Simulation summary

At the r²SCAN+rVV10 level, a 3-atom manganese cluster supported on β-Si$_{3}$N$_{4}$(10$\bar{1}$0) bearing 4.5 NH$_{2}$ and 4.5 NH per square nanometre (energetically best arrangement flat on the substrate) (remark: may include a change of the surface itself; its magnetic state differs between methods) shows a minimum Mn–Mn distance within the cluster of 2.66 angstrom, a d$_{min}$(N_surf) of 2.18 angstrom, a q$_{B}$(cluster) of 0.19 e, a sum of the Hirshfeld spin moments of the cluster atoms of 12.9 μB and an energy to detach the cluster from the support with its shape held frozen (positive if bound) of 2.03 eV.
According to r²SCAN+rVV10, a 3-atom Mn cluster on a free monolayer of MoS2, with one top S in 16 missing (lowest flat-lying form) (remark: the flat form isn't level) has a minimum Mn–Mn distance within the cluster of 2.46 angstrom, a d$_{min}$(S_surf) of 2.39 angstrom, a q$_{B}$(cluster) of 1.51 e, a sum of the Hirshfeld spin moments of the cluster atoms of 3.3 μB and an energy to detach the cluster from the support with its shape held frozen (positive if bound) of 5.62 eV.
At the r²SCAN+rVV10 level, a 6-atom Mn cluster on Pt(111) (lowest flat-lying form) shows a minimum Mn–Mn distance within the cluster of 2.84 angstrom, a d$_{min}$(Pt_surf) of 2.49 angstrom, a q$_{B}$(cluster) of 3.79 e, a sum of the Hirshfeld spin moments of the cluster atoms of 0.2 μB and an energy to detach the cluster from the support with its shape held frozen (positive if bound) of 19.19 eV.
At the r²SCAN+rVV10 level, a 4-atom Mn cluster on Si(111), with one CH3 on each top Si atom (lowest flat-lying form) (remark: its magnetic state differs between methods) shows a minimum Mn–Mn distance within the cluster of 2.68 angstrom, a d$_{min}$(H_surf) of 2.76 angstrom, a q$_{B}$(cluster) of 0.12 e, a sum of the Hirshfeld spin moments of the cluster atoms of 19.6 μB and an energy to detach the cluster from the support with its shape held frozen (positive if bound) of 0.51 eV.
According to r²SCAN+rVV10, Mn_2 on single-layer MoSe$_{2}$ (energetically best arrangement flat on the substrate) has a minimum Mn–Mn distance within the cluster of 2.90 angstrom, a d$_{min}$(Se_surf) of 2.60 angstrom, a q$_{B}$(cluster) of 1.06 e, a sum of the Hirshfeld spin moments of the cluster atoms of 9.8 μB and an energy to detach the cluster from the support with its shape held frozen (positive if bound) of 1.94 eV.
According to DFT-PBEsol, a 3-atom manganese cluster adsorbed on θ-TaN(0001) whose next N sites are all filled by NH (energetically best arrangement flat on the substrate) (remark: an idealized termination) has a minimum Mn–Mn distance within the cluster of 2.21 angstrom, a d$_{min}$(N_surf) of 1.92 angstrom, a q$_{B}$(cluster) of 1.36 e, a sum of the Hirshfeld spin moments of the cluster atoms of 3.4 μB and an energy to detach the cluster from the support with its shape held frozen (positive if bound) of 6.91 eV.